formula & system & functional & average titanium–fluorine bond length [Å] & average titanium–water bond length [Å] & number of hydrogen bonds donated to outer-sphere water molecules & n$_{HB}$ accepted from outer-shell waters \\
\hline
aqueous species TiF$_{5}$(H$_{2}$O)²⁻ & doublet state, octahedral geometry & B3LYP-D4/C-PCM with 12 explicit outer waters & 1.982 & 2.183 & 2 & 9 \\